Computed values

At the HISS level, a Si dangling bond (backed by three C) with B in place of the Si near the interface of nitrided SiO2 on the polar faces of 4H-SiC (depth 0.7 Å into 4H-SiC measured from interface 1, the (0001) Si face of 4H-SiC facing nitrided SiO₂) (remark: one site in one model; one charge is only metastable; the same calculation in HSE06 missed its lab check) shows a transition level above valence band of 4H-SiC (0/-1) of 3.71 eV and a transition level above valence band of 4H-SiC (-1/-2) of 4.35 eV.